Calculated properties

When silicon monosulfide (space group Cmcm, #63) is calculated with r²SCAN+rVV10, the formation energy per atom is -0.49 eV per atom. When La2Rh3C2 (space group P63/mmc) is calculated with r²SCAN, the formation energy per atom is -0.35 eV per atom. When La8Be7AlGe4Si4 (space group P63mc, #186) is calculated with r²SCAN, the formation energy per atom is -0.67 eV per atom. When Ca2CuFeO3S (space group P4/nmm, #129) is calculated with r²SCAN, the formation energy per atom is -2.11 eV per atom. We ran r²SCAN on Co3Ni4 (space group I4/mmm, #139) and found that its formation energy per atom is -0.01 eV per atom. We ran r²SCAN on GaTiN (space group Pmmn, #59) (spin polarisation off) and found that its formation energy per atom is -1.24 eV per atom. We ran r²SCAN on SrScO2 (space group C2/m, #12) and found that its formation energy per atom is -3.15 eV per atom. We ran r²SCAN on zinc orthoborate (space group R-3c, #167) and found that its formation energy per atom is -2.00 eV per atom. We ran r²SCAN on La3Y2Si5 (space group C2/m, #12) and found that its formation energy per atom is -0.84 eV per atom. We ran r²SCAN on FePd2ZnP (space group P4/nmm) and found that its formation energy per atom is -0.42 eV per atom. When Ti2Zn3Si (space group P4/mmm, #123) is calculated with r²SCAN, the formation energy per atom is -0.34 eV per atom. When CsCoFeO4 (space group Cm, #8) is calculated with HSE, the formation energy per atom is -1.43 eV per atom.